Calculated properties

Crystal  Space group  System  Theory  Remark  Magnetization M [μB per atom]
orthorhombic Fe3Co3Pt2  Pmmm  -  DFT (LDA)  -  1.60
tetragonal EuCdZn10  I41/amd  -  PBE+U  -  0.00
trigonal Ti2YScO6  P3m1  external pressure of 1.5 GPa  SCAN  -  0.20
tetragonal La2Ag2Mn3O10  I4/mmm  -  DFT (r2SCAN)  -  0.53
tetragonal CoNiAl  I4mm  -  DFT (PBEsol)  -  0.24
trigonal Re4S3Se3Te2  P3m1  -  rev-vdW-DF2  -  0.03
monoclinic NaAgCuF4  Pc  -  MS2  -  0.14
Sr2ZrRuO6  P4/mmm  -  DFT (r2SCAN)  -  0.20
tetragonal Sr2FeVO6  P4/mmm  external pressure of 4 GPa  DFT (PBEsol)  -  0.29
D03 Fe3Ga  Fm-3m  spins alternating (110) planes  vdW-DF-cx  -  0.00
rock-salt CrN  Fm-3m  -  DFT (PBE)  not the ground state  1.22
trigonal GdLuO3  P3m1  using the LaLuO3 cell parameters  hybrid DFT (HSE06)  -  1.40
orthorhombic Pd2Pt3Ni3  Pmmm  using the Fe2Pt3Ni3 cell parameters  DFT (PBEsol)  -  0.38
Cs3MoF6  Fm-3m  at 15 GPa  vdW-DF-cx  -  0.30
hexagonal CoCu  P-6m2  (10-10) plane strained biaxially by +2.25%  DFT (r2SCAN)  -  0.89
tetragonal CsK2MnF6  I4/mmm  -  DFT (r2SCAN)  -  0.40